* Sr2ZnPBi (Cmc21), at 4 GPa: HSE06 hybrid DFT onset energy of strong light absorption (abs. coeff. 10/μm) 2.035 eV, 589 nm reflectivity 35.24 %, 589 nm refractive index 3.842, imaginary part of the refractive index at 589 nm 0.536, 193 nm refractive index 1.392, imaginary part of the refractive index at 193 nm 1.994
* InGaAl₈As₄P₆ (Pm, monoclinic): HSE06 hybrid DFT onset energy of strong light absorption (abs. coeff. 10/μm) 3.644 eV, 589 nm reflectivity 25.08 %, 589 nm refractive index 3.007, imaginary part of the refractive index at 589 nm 0.000, 193 nm refractive index 1.968, imaginary part of the refractive index at 193 nm 3.129
* Zr2N2Te (Immm), +1% biaxial strain in the (001) plane: HSE06 hybrid DFT onset energy of strong light absorption (abs. coeff. 10/μm) 3.158 eV, 589 nm reflectivity 25.77 %, 589 nm refractive index 3.060, imaginary part of the refractive index at 589 nm 0.068, 193 nm refractive index 2.032, imaginary part of the refractive index at 193 nm 1.703
* ordered SnSe₀.₅Te₀.₅ (Cm, monoclinic), in the Pb₂SeTe lattice: B3LYP onset energy of strong light absorption (abs. coeff. 10/μm) 1.845 eV, 589 nm reflectivity 45.44 %, 589 nm refractive index 4.954, imaginary part of the refractive index at 589 nm 0.932, 193 nm refractive index 0.990, imaginary part of the refractive index at 193 nm 2.378
* LaSeO (Cmce, orthorhombic), in the LaSO lattice: HSE06 hybrid DFT onset energy of strong light absorption (abs. coeff. 10/μm) 2.911 eV, 589 nm reflectivity 22.70 %, 589 nm refractive index 2.820, imaginary part of the refractive index at 589 nm 0.000, 193 nm refractive index 2.387, imaginary part of the refractive index at 193 nm 1.178
* Li2SrGeSe4 (I-42m), at 1 GPa: GAM onset energy of strong light absorption (abs. coeff. 10/μm) 3.022 eV, 589 nm reflectivity 21.96 %, 589 nm refractive index 2.764, imaginary part of the refractive index at 589 nm 0.011, 193 nm refractive index 1.991, imaginary part of the refractive index at 193 nm 1.992
* bismuth selenobromide (P3m1, trigonal): OFR2 onset energy of strong light absorption (abs. coeff. 10/μm) 2.356 eV, 589 nm reflectivity 34.23 %, 589 nm refractive index 3.793, imaginary part of the refractive index at 589 nm 0.307, 193 nm refractive index 0.625, imaginary part of the refractive index at 193 nm 1.474
* LuCl3 (Pmmn): HSE06+D3 onset energy of strong light absorption (abs. coeff. 10/μm) 5.745 eV, 589 nm reflectivity 7.728 %, 589 nm refractive index 1.770, imaginary part of the refractive index at 589 nm 0.000, 193 nm refractive index 2.043, imaginary part of the refractive index at 193 nm 0.144
* LiAgCrO₄ (I4̄, tetragonal), [001] axis strained uniaxially by +1.2%: GW (G₀W₀@HSE06) onset energy of strong light absorption (abs. coeff. 10/μm) 4.709 eV, 589 nm reflectivity 10.97 %, 589 nm refractive index 1.990, imaginary part of the refractive index at 589 nm 0.000, 193 nm refractive index 2.058, imaginary part of the refractive index at 193 nm 0.456
* NaCd₂InS₄ (Cm, monoclinic), in the AgCd₂InS₄ lattice: DFT (PBEsol) onset energy of strong light absorption (abs. coeff. 10/μm) 2.843 eV, 589 nm reflectivity 20.15 %, 589 nm refractive index 2.613, imaginary part of the refractive index at 589 nm 0.191, 193 nm refractive index 2.169, imaginary part of the refractive index at 193 nm 1.639
* KBi2NbO6 (R3): TASK onset energy of strong light absorption (abs. coeff. 10/μm) 4.151 eV, 589 nm reflectivity 14.37 %, 589 nm refractive index 2.221, imaginary part of the refractive index at 589 nm 0.000, 193 nm refractive index 2.315, imaginary part of the refractive index at 193 nm 1.409
* SnGe₃Se₃Te (Amm2, orthorhombic), +2% biaxial (100) strain at constant perpendicular cell length: r2SCAN meta-GGA onset energy of strong light absorption (abs. coeff. 10/μm) 1.058 eV, 589 nm reflectivity 63.24 %, 589 nm refractive index 4.683, imaginary part of the refractive index at 589 nm 4.320, 193 nm refractive index 1.010, imaginary part of the refractive index at 193 nm 1.983
* antimony selenobromide (P3m1, trigonal): r2SCAN+D3(BJ) onset energy of strong light absorption (abs. coeff. 10/μm) 2.022 eV, 589 nm reflectivity 36.43 %, 589 nm refractive index 3.962, imaginary part of the refractive index at 589 nm 0.555, 193 nm refractive index 0.846, imaginary part of the refractive index at 193 nm 1.737
* β-beryllium oxide, biaxially strained by +2% in the (100) plane: SCAN onset energy of strong light absorption (abs. coeff. 10/μm) 8.579 eV, 589 nm reflectivity 6.365 %, 589 nm refractive index 1.675, imaginary part of the refractive index at 589 nm 0.000, 193 nm refractive index 1.810, imaginary part of the refractive index at 193 nm 0.000; vs experiment: unstrained BeO (hexagonal, P63mc): refractive index 1.72 (at 589 nm)
* LuScC₃N₆ (R3, rhombohedral): r2SCAN meta-GGA onset energy of strong light absorption (abs. coeff. 10/μm) 3.682 eV, 589 nm reflectivity 13.89 %, 589 nm refractive index 2.188, imaginary part of the refractive index at 589 nm 0.000, 193 nm refractive index 1.909, imaginary part of the refractive index at 193 nm 1.103
* carbon dioxide (R3̄m, rhombohedral): r2SCAN+rVV10 onset energy of strong light absorption (abs. coeff. 10/μm) 8.404 eV, 589 nm reflectivity 4.969 %, 589 nm refractive index 1.574, imaginary part of the refractive index at 589 nm 0.000, 193 nm refractive index 1.810, imaginary part of the refractive index at 193 nm 0.000; vs experiment: CO2 (solid, Pa-3): refractive index 1.41 (at 589 nm)
* orthorhombic cadmium titanate (Pnma, orthorhombic), uniaxial [001] strain of +1.6%, laterally clamped: HSE06 hybrid DFT onset energy of strong light absorption (abs. coeff. 10/μm) 3.989 eV, 589 nm reflectivity 17.69 %, 589 nm refractive index 2.452, imaginary part of the refractive index at 589 nm 0.000, 193 nm refractive index 1.904, imaginary part of the refractive index at 193 nm 1.123
* Ca₄Zr₃O₁₀ (I4/mmm, tetragonal), in the Sr₄Zr₃O₁₀ lattice: r2SCAN meta-GGA onset energy of strong light absorption (abs. coeff. 10/μm) 4.660 eV, 589 nm reflectivity 12.27 %, 589 nm refractive index 2.078, imaginary part of the refractive index at 589 nm 0.000, 193 nm refractive index 2.129, imaginary part of the refractive index at 193 nm 1.484
* Te₂O₃F₂ (P1̄, triclinic): r2SCANh onset energy of strong light absorption (abs. coeff. 10/μm) 4.866 eV, 589 nm reflectivity 11.90 %, 589 nm refractive index 2.053, imaginary part of the refractive index at 589 nm 0.000, 193 nm refractive index 2.134, imaginary part of the refractive index at 193 nm 1.122
* RbCuSe (P6₃/mmc, hexagonal): r2SCAN meta-GGA onset energy of strong light absorption (abs. coeff. 10/μm) 2.738 eV, 589 nm reflectivity 18.45 %, 589 nm refractive index 2.459, imaginary part of the refractive index at 589 nm 0.311, 193 nm refractive index 2.142, imaginary part of the refractive index at 193 nm 1.223
* La₂PbHfO₆ (R3, rhombohedral): LAK onset energy of strong light absorption (abs. coeff. 10/μm) 3.796 eV, 589 nm reflectivity 14.22 %, 589 nm refractive index 2.211, imaginary part of the refractive index at 589 nm 0.000, 193 nm refractive index 2.440, imaginary part of the refractive index at 193 nm 1.423
* MgHgGe2P4 (I-4), -2.4% uniaxial strain along [001]: HSE06 hybrid DFT onset energy of strong light absorption (abs. coeff. 10/μm) 2.673 eV, 589 nm reflectivity 30.94 %, 589 nm refractive index 3.502, imaginary part of the refractive index at 589 nm 0.123, 193 nm refractive index 2.028, imaginary part of the refractive index at 193 nm 2.498
* SrPbMgH₆ (P3m1, trigonal): r2SCAN meta-GGA onset energy of strong light absorption (abs. coeff. 10/μm) 3.220 eV, 589 nm reflectivity 22.46 %, 589 nm refractive index 2.802, imaginary part of the refractive index at 589 nm 0.000, 193 nm refractive index 1.455, imaginary part of the refractive index at 193 nm 1.536
* Ruddlesden-Popper Ba2ZrO4 (I4/mmm), +1% uniaxial strain along [001]: DFT (PBEsol) onset energy of strong light absorption (abs. coeff. 10/μm) 4.163 eV, 589 nm reflectivity 14.98 %, 589 nm refractive index 2.263, imaginary part of the refractive index at 589 nm 0.000, 193 nm refractive index 2.152, imaginary part of the refractive index at 193 nm 1.118
* MgAg₂GeSe₄ (Ama2, orthorhombic): r2SCAN+rVV10 onset energy of strong light absorption (abs. coeff. 10/μm) 1.654 eV, 589 nm reflectivity 23.71 %, 589 nm refractive index 2.750, imaginary part of the refractive index at 589 nm 0.596, 193 nm refractive index 2.426, imaginary part of the refractive index at 193 nm 1.827
* zirconium disulfide (P6̄m2, hexagonal): r2SCAN+D3(BJ) onset energy of strong light absorption (abs. coeff. 10/μm) 1.417 eV, 589 nm reflectivity 29.38 %, 589 nm refractive index 3.026, imaginary part of the refractive index at 589 nm 0.964, 193 nm refractive index 2.118, imaginary part of the refractive index at 193 nm 1.881; vs experiment: ZrS2 (P-3m1): refractive index 3.14 (in the basal plane)
* ordered In₀.₂₅Al₀.₇₅Te (P6₃mc, hexagonal): TASK onset energy of strong light absorption (abs. coeff. 10/μm) 3.373 eV, 589 nm reflectivity 21.40 %, 589 nm refractive index 2.721, imaginary part of the refractive index at 589 nm 0.000, 193 nm refractive index 1.873, imaginary part of the refractive index at 193 nm 2.362
* Na₂CdBr₄ (Cmmm, orthorhombic), uniaxial [001] strain of -2.25%, laterally clamped: DFT (PBEsol) onset energy of strong light absorption (abs. coeff. 10/μm) 4.205 eV, 589 nm reflectivity 11.04 %, 589 nm refractive index 1.995, imaginary part of the refractive index at 589 nm 0.000, 193 nm refractive index 2.458, imaginary part of the refractive index at 193 nm 1.249
* CaBiSe2F (P4/nmm): r2SCAN meta-GGA onset energy of strong light absorption (abs. coeff. 10/μm) 1.202 eV, 589 nm reflectivity 49.76 %, 589 nm refractive index 3.218, imaginary part of the refractive index at 589 nm 2.798, 193 nm refractive index 1.514, imaginary part of the refractive index at 193 nm 1.776
* MgSb₄O₈ (P1̄, triclinic), in the MgBi₄O₈ lattice: DFT (PBEsol) onset energy of strong light absorption (abs. coeff. 10/μm) 2.080 eV, 589 nm reflectivity 29.65 %, 589 nm refractive index 3.300, imaginary part of the refractive index at 589 nm 0.522, 193 nm refractive index 1.683, imaginary part of the refractive index at 193 nm 1.423
* La₆IrO₁₂ (R3̄, rhombohedral), biaxially strained by +2% in the (0001) plane: DFT (PBEsol) onset energy of strong light absorption (abs. coeff. 10/μm) 1.440 eV, 589 nm reflectivity 19.38 %, 589 nm refractive index 1.966, imaginary part of the refractive index at 589 nm 0.979, 193 nm refractive index 2.492, imaginary part of the refractive index at 193 nm 0.997
* Na₄TaNb₃N₈ (P4̄, tetragonal): r2SCAN meta-GGA onset energy of strong light absorption (abs. coeff. 10/μm) 3.137 eV, 589 nm reflectivity 21.22 %, 589 nm refractive index 2.708, imaginary part of the refractive index at 589 nm 0.000, 193 nm refractive index 2.226, imaginary part of the refractive index at 193 nm 1.629